With r2SCAN, we obtain for Nb on the Ti site (NbTi) in TiCu2Al (Fm-3m) (1 out of 8) a substitution energy of 0.91 eV.